| Compound | Space group | Theory | Remark | Offset of the lowest direct gap above the band gap calculated with DD-RSH-CAM [eV] |
|---|---|---|---|---|
| DyGaO3 | Pnma | DD-RSH-CAM | 4f levels left out | 0.00 |
| rhombohedral Al2SrAs2O7 | No. 155 | DD-RSH-CAM with spin-orbit coupling | - | 0.16 |
| orthorhombic Ag3SbS4 | No. 31 | DD-RSH-CAM with spin-orbit coupling | - | 0.00 |
| trigonal Ga5Nd3SiO14 | No. 143 | DD-RSH-CAM | 4f levels left out | 0.00 |